Simulation summary

wurtzite AlN (P63mc), Be on Al's site next to Y on Al's site, charge 0, spin 1/2, about C1 symmetry, nucleus: N with 1 Be at 1.79 Å and 3 Al at 1.88 to 1.89 Å, 2.61 Å from the atom with the most spin by PBEsol on HSE06 geometries => a_iso(¹⁴N) 13.7 MHz, dipolar hyperfine coupling T of ¹⁴N (A∥ = A_iso + 2T) 9.19 MHz, ¹⁴N NQCC 1.37 MHz, integrated spin magnetization in the atom's Voronoi volume 0.184 electrons